DFT results

| compound | space group | case | method | result |
|---|---|---|---|---|
| tetragonal perovskite CsAgF<sub>3</sub> | - | uniaxially strained by +2.25% along [110] | PET-MAD-S 1.6 (machine-learned potential) | strain energy E<sub>s</sub> 0.655 meV per atom; axial stress under uniaxial loading (tensile positive) 0.522 GPa |
| ordered Hg<sub>0.5</sub>Zn<sub>0.5</sub>Se<sub>0.25</sub>Te<sub>0.75</sub> | Pm, No. 6 | (001) plane strained biaxially by +2%, remaining dimensions unchanged | PET-OMAD-S (machine-learned potential) | strain energy E<sub>s</sub> 7.310 meV per atom; avg. in-plane stress (+ = tension) 1.899 GPa |